First-principles data

PBEsol predicts that MnFe2Ni9 in P-3m1, no. 164 (uniaxial strain ∥ [1-100]: -0.75%) has a calculated E_gap of 0.0 eV.

r2SCAN predicts that CdMnTe2 in I-42d, no. 122 (remark: not the ground state; doubtful: it includes the strain energy of another functional's geometry) has an energy relative to the P-3m1 phase of -132.6 meV per atom.